First-principles data

crystal	space group	system	theory	E$_g$ (PBEsol) [eV]
beta-Ni$_3$Sb	Fm-3m, no. 225	compare: mixture	GGA-PBEsol	0.00